DFT results

Ni<sub>2</sub>AuGa in P4/mmm, tetragonal / DFT-LDA / ΔH<sub>f</sub> -0.27 eV atom⁻¹
NaNCO in R3m, rhombohedral / HSE06 hybrid DFT / theoretical smallest valence-to-conduction band gap at the same k-point 6.115 eV